DFT results

| compound | case | theory | result |
|---|---|---|---|
| m-ZrO$_2$ | substitutional sulfur impurity at the oxygen site (SO), charge -1, spin 1/2, on the O site with 3 Zr at a mean 2.09 Å, about C1 symmetry, nucleus: O with 4 Zr at 2.15 to 2.28 Å, 3.82 Å from the atom with the most spin | DD-PBE0 on HSE06 geometries | isotropic ¹⁷O HFCC -0.44 MHz; axial component of the ¹⁷O hyperfine tensor, (A∥ − A$_{iso}$)/2 -2.24 MHz; quadrupolar coupling constant χ of oxygen-17 -0.51 MHz; Voronoi spin population of the atom 0.021 electrons |
| monoclinic HfO$_2$ | substitutional lanthanum impurity at the hafnium site paired with a substitutional niobium impurity at the hafnium site (LaHf–NbHf), charge +2, spin 1, about C1 symmetry, nucleus: O with 2 Hf at 2.04 to 2.09 Å, 1 O at 2.09 Å and 1 La at 2.35 Å, 6.05 Å from the atom with the most spin | DD-PBE0 on HSE06 geometries | isotropic ¹⁷O HFCC -27.8 MHz; axial component of the ¹⁷O hyperfine tensor, (A∥ − A$_{iso}$)/2 -38.0 MHz; quadrupolar coupling constant χ of oxygen-17 -7.50 MHz; Voronoi spin population of the atom 0.456 electrons |
| sapphire (Al$_2$O$_3$) | nickel at an interstitial site (Ni$_{i}$), charge +1, spin 1/2, about Ci symmetry, nucleus: O with 4 Al at 1.87 to 2.04 Å and 1 Ni at 2.13 Å, 2.13 Å from the atom with the most spin, mean of 2 alike | HSE06 | isotropic ¹⁷O HFCC 6.42 MHz; axial component of the ¹⁷O hyperfine tensor, (A∥ − A$_{iso}$)/2 -0.73 MHz; quadrupolar coupling constant χ of oxygen-17 1.90 MHz; EFG asymmetry parameter η 0.72; Voronoi spin population of the atom -0.006 electrons; atomic s spin population ρ$_s$ (PAW sphere) -0.001 electrons |